First-principles data

[r2SCAN+rVV10//rev-vdW-DF2] CH3C(O)CHC(CH2)O* dissociation to CH2C(O)CHC(CH2)O* + H* at the (321) surface of molybdenum (remark: not checked against measurements): reaction energy relative to isolated adsorbed species, without coadsorbate interactions = -0.45 eV
[rev-vdW-DF2//r2SCAN+rVV10] amorphous TiO2 with 4.1 OH per nm², reaction Ru(acac)3 → Ru(acac)2* + acac* (Ru(acac)3 = tris(acetylacetonato)ruthenium), 1.46 nm² cell (remark: r2SCAN+rVV10 missed its lab check on barriers; one patch of a glass that a learned potential made): E_TS relative to the separated reactants = 0.24 eV